Calculated properties

formula, symmetry, functional, result
LiBaGa3N4, "P2/m, #10", r²SCAN, bulk modulus 118 GPa
In7AlSb8, "F-43m, #216", "Meep, on r²SCAN+rVV10 with the gap of HSE06", wire-grid extinction ratio at 193 nm 10.9 dB; wire-grid transmittance at 193 nm 29 %